Computed values

1. Ta8Co2AlGa (space group P422), -3% biaxial strain in the (001) plane, other dimensions held: HSE06 theoretical band gap 0.00 eV
2. tetragonal YSc<sub>2</sub>InN (space group P4/mmm, tetragonal), +3% biaxial strain in the (100) plane, other dimensions held: OFR2 electronic DOS in a window of about ±0.2 eV centered on the Fermi energy 0.528 states/eV per atom, E<sub>strained</sub> − E<sub>unstrained</sub> 24.43 meV/atom, mean in-plane stress σ<sub>∥</sub> (positive = tensile) 6.643 GPa
3. AgSnBi (space group P-43m): HSE12+SOC theoretical band gap 0.00 eV
4. MoCo5Si4 (space group P4/mmm): MACE-MPA-0 (machine-learned potential) bulk modulus B 252 GPa
5. tetragonal LiSr<sub>2</sub>AuO<sub>4</sub> (space group P4/mmm, tetragonal): vdW-DF2 (remark: without LO-TO splitting) ω<sub>max</sub>(Γ) 550 1/cm
6. GdZrSb (space group I4/mmm), at 4 GPa: LDA (VWN) net magnetic moment μ 2.44 μB per atom
7. monoclinic LaBi<sub>4</sub>ScO<sub>9</sub> (space group Cm, monoclinic): HSE06 theoretical band gap 2.96 eV
8. trigonal WMo<sub>2</sub>S<sub>2</sub>Te<sub>4</sub> (space group P3m1, trigonal), +2% uniaxial strain along [11-20], other dimensions held: rev-vdW-DF2 E<sub>strained</sub> − E<sub>unstrained</sub> 4.102 meV/atom, uniaxial stress (tension positive) 2.856 GPa
9. NiFe3O6 (space group Cmmm): AM05 (remark: not the ground state) electronic DOS in a window of about ±0.2 eV centered on the Fermi energy 1.054 states/eV per atom, spin polarisation near the Fermi level -74.03 %, largest atomic spin magnetic moment 2.349 μB
10. Na₂UBr₆ (space group Fm3̄m, #225): TM (remark: doubtful: it includes the strain energy of another functional's geometry) formation energy from the elements -1.45 eV per atom
11. orthorhombic Sr<sub>2</sub>BiI (space group Imma, orthorhombic): WC (remark: doubtful: it includes the strain energy of another functional's geometry) E − E(R-3m ordering) 26.77 meV/atom
12. monoclinic As<sub>2</sub>SO<sub>2</sub> (space group C2, monoclinic), +4.5% biaxial strain in the (001) plane: HSE12 theoretical band gap 3.89 eV